crystal  symmetry  case  theory  remark  result  experiment
SnSi3  No. 63  -  GGA-PBE  -  density of states within about 0.4 eV of the Fermi energy 0.176 states/eV per atom  -
Mg4MnO5  No. 166  -  GGA-PBE  -  lattice parameter a 3.034 Å; lattice constant c 37.31 Å  -
MoSSe  No. 186  atomically thin sheet, 2-layer stack  DFT-LDA  doubtful  electron effective mass 0.68 m₀  -
ScInSi2O7  No. 5  -  HSE06+D3(BJ)  -  calculated width of the largest electronic gap close to E_F 5.492 eV; calculated HOMO-LUMO gap 5.492 eV  -
Cd2ZnSTe2  No. 156  -  DFT-LDA  doubtful: the gap is so narrow that the bands may be crossed or inverted  calculated bandgap 0.10 eV  -
In3AlP4  No. 8  -  PET-MAD-S 1.6 (machine-learned potential)  -  V/N 24.3 Å³/atom  -
IrPtGeSi  No. 31  -  optB86b-vdW  doubtful: it includes the strain energy of another functional's geometry  formation energy -0.55 eV atom⁻¹  -
rocksalt TlBr  No. 225  -  GLLB-SC  -  calculated bandgap 3.59 eV  TlBr (Pm-3m): band gap 2.8 eV
InGaAlP3  Cm  (010) surface, 5.9 Å film  GGA-PBEsol  -  calculated bandgap 0.51 eV  -
PdNiGeSi  No. 26  -  GGA-PBEsol  -  calculated bandgap 0.00 eV  -
WMoSe4  No. 12  atomically thin sheet, 2-layer stack  r2SCAN+D3(BJ)  doubtful  electron effective mass 0.53 m₀  -
2H-AlN  -  neutral N vacancy, in-plane strain: -0.5% biaxial, plane: (0001), cell size: 36 atoms, μ_N at the N-rich limit  WC  doubtful: it includes the strain energy of another functional's geometry  formation energy E_f 5.98 eV  -